Within PBEsol on HSE06 geometries, a Mo-on-Al substitution (Mo(Al)) in alpha-aluminum(III) oxide [R3̄c] (charge -1, spin 1, about C3 symmetry, nucleus: Mo with 6 O at 2.10 to 2.12 Å, part of the defect and with the most spin) (remark: transition-metal guests' couplings missed their lab check; the orbital term is left out, and may be large) is found to have an A_iso(⁹⁵Mo) of 69.5 MHz and a molybdenum-95 axial hyperfine coupling b (A∥ = a + 2b) of 15.2 MHz.